Calculated properties

TiN (100), bare, reaction RuO4 → RuO3* + O* at a full inhibitor layer of HCOOH (bound by HCOOH → CHO2* + ½ H2; 5.6 per nm²), less one molecule per cell,, 1.78 nm² cell, gas at 10 Pa
functional: transition-state theory on rev-vdW-DF2//r2SCAN+rVV10
remark: not checked against measurements; with estimated vibrations
Arrhenius activation energy of the reaction from the adsorbed state (250 °C): 0.59 eV
log10 of the rate constant of the reaction from the adsorbed state in s⁻¹ (250 °C): 7.5
log10 of the reverse rate constant in s⁻¹ (250 °C): 11.5
log10 of the forward rate per site in s⁻¹, ignoring the reverse reaction (250 °C): 4.3